Calculated properties

YMgCu2 (space group Fm-3m)
functional: DFT-r2SCAN
Y 4d orbital occupancy per atom: 2.7
centroid of the occupied Y 4d PDOS (EF = 0): -1.98 eV
Cu 3d orbital occupancy per atom: 9.7
centroid of the occupied Cu 3d PDOS (EF = 0): -3.03 eV

Ba3CuSi2 (space group Pnma)
functional: DFT-r2SCAN
EFG Vzz (Cu): 8.51 ×10²¹ V/m²
quadrupole asymmetry parameter for copper: 0.05
magnitude of CQ(Cu): 45.3 MHz
max. NQR freq. (Cu): 22.7 MHz

columbite NiNb2O6
functional: r2SCAN+U
magnitude of CQ(Nb): 60.9 MHz
max. NQR freq. (Nb): 10.1 MHz

Sc2Cr2Co15 (space group R-3m)
functional: DFT-r2SCAN
formation energy: -0.02 eV atom⁻¹

ScOF (space group Pnma)
functional: r2SCAN + SOC
valence-band spin splitting: 0.00 meV
valence-band spin-splitting coefficient α: 0.00 eV Å
magnitude of the conduction-band spin splitting: 0.00 meV
spin-splitting strength α in the conduction band: 0.00 eV Å

C3H8CoN2O6 (space group P212121)
functional: r2SCAN+U+rVV10
mean combined spin moment of each Co atom and the polarization it induces: 3 μB

RbNa2NpBr6 (space group R3)
functional: DFT-HSE06
theoretical Eg^dir: 3.81 eV

NaLiTl2I4 (space group P2/m)
functional: DFT-HSE06
theoretical energy gap: 2.79 eV

Ca2Mg2Zn (space group R-3m)
functional: DFT-r2SCAN
formation energy: -0.11 eV atom⁻¹

Sr2AuIn2 (space group C2/m)
functional: DFT-r2SCAN
ε″ (interband, 0.5 eV): 71
ε″ (interband, 0.75 eV): 37
ε″ (interband, 1 eV): 23
ε″ (interband, 1.25 eV): 16
ε″ (interband, 1.5 eV): 18
ε″ (interband, 2 eV): 15

V6Ga2P (space group P-62m)
functional: DFT-r2SCAN
volume per atom: 13.8 Å3/atom

Mn2CuAl3 (space group P4/mmm)
functional: DFT-r2SCAN
CIELAB lightness L*: 79
CIELAB red-green coordinate a*: 3
CIELAB b* (+ yellow, − blue): 1
C* (CIELAB color): 3